Calculated properties

PBEsol on r²SCAN+rVV10 geometries run on slab of Pca2_1 Hf0.5Zr0.5O2(111) in contact on both sides with the (111) surface of short-circuited rhodium electrodes, 6 cation planes thick, ordered alloy, fcc Rh strained to fit the film, abrupt single-domain model, polarization counted from cubic fluorite, polarized from bottom to top, with one O vacancy just under cation plane 3 from the bottom (by its place in the cubic fluorite), on a site that is fourfold in the bulk, one per 45 Å², neutral cell (remark: not checked against measurements) finished: vacancy formation energy (relative to O2 at 0 K, uncorrected) = 5.98 eV
LDA on r²SCAN+rVV10 geometries run on a shorted capacitor of polar (Pca21) Hf0.5Zr0.5O2 (001) between Mo(110) electrodes, 8 cation planes thick, ordered alloy, bcc Mo strained to fit the film, abrupt single-domain model, polarization counted from cubic fluorite, polarized from bottom to top, with one O vacancy between cation planes 1 and 2 from the bottom, on a site that is threefold in the bulk, one per 79 Å², neutral cell (remark: not checked against measurements) finished: vacancy formation energy (relative to O2 at 0 K, uncorrected) = 5.96 eV
RPBE on r²SCAN+rVV10 geometries run on short-circuited TiN(111)/Hf0.5Zr0.5O2(001)/TiN(111) capacitor with a polar Pca2_1 film and Ti-terminated electrodes, 8 cation planes thick, ordered alloy, rock-salt TiN strained to fit the film, abrupt single-domain model, polarization counted from cubic fluorite, polarized from bottom to top, with one O vacancy between cation planes 3 and 4 from the bottom, on a site that is fourfold in the bulk, one per 79 Å², neutral cell (remark: not checked against measurements; the film became distorted at an interface) finished: vacancy formation energy (relative to O2 at 0 K, uncorrected) = 5.49 eV